Simulation summary

HSE06 predicts that MgZn3S3Te (No. 6) has a calculated widest gap near the Fermi level of 2.166 eV and a calculated gap between filled and empty levels of 2.166 eV.